Calculated properties

alpha-gallium nitride, Cr replacing Ga, charge -1, spin 2, about C3v symmetry, nucleus: Cr with 4 N at 2.02 to 2.10 Å, part of the defect and with the most spin / PBEsol on HSE06 geometries (remark: transition-metal guests' couplings missed their lab check; the orbital term is left out, and may be large) / ⁵³Cr isotropic hyperfine parameter a: 17.9 MHz / anisotropic hyperfine constant b of ⁵³Cr (A∥ = a + 2b): 5.61 MHz
hexagonal lanthanum oxide (P3̄m1), Cr replacing La, charge -2, spin 5/2, about C1 symmetry, nucleus: Cr with 2 O at 2.03 Å, part of the defect and with the most spin / r2SCAN on HSE06 geometries (remark: transition-metal guests' couplings missed their lab check; this charge is never the stable one; the ground state is unsure; the orbital term is left out, and may be large; in a test radical the isotropic part was over 25% off the all-electron value) / ⁵³Cr isotropic hyperfine parameter a: -26.8 MHz / anisotropic hyperfine constant b of ⁵³Cr (A∥ = a + 2b): -0.72 MHz
c-boron nitride, Cr replacing B, charge 0, spin 3/2, about C2v symmetry, nucleus: Cr with 4 N at 1.81 to 1.82 Å, part of the defect and with the most spin / DD-PBE0 on HSE06 geometries (remark: transition-metal guests' couplings missed their lab check; the orbital term is left out, and may be large) / ⁵³Cr isotropic hyperfine parameter a: 16.3 MHz / anisotropic hyperfine constant b of ⁵³Cr (A∥ = a + 2b): 5.24 MHz
diamond cubic Si (Fd-3m), Au on Si's site next to interstitial Cr, charge 0, spin 3/2, about C3v symmetry, nucleus: Cr with 9 Si at 2.51 to 2.75 Å and 1 Au at 2.61 Å, part of the defect and with the most spin / PBEsol on HSE06 geometries (remark: transition-metal guests' couplings missed their lab check; may be spin-contaminated; sensitive to the k-mesh; the orbital term is left out, and may be large) / ⁵³Cr isotropic hyperfine parameter a: 4.99 MHz / anisotropic hyperfine constant b of ⁵³Cr (A∥ = a + 2b): 2.23 MHz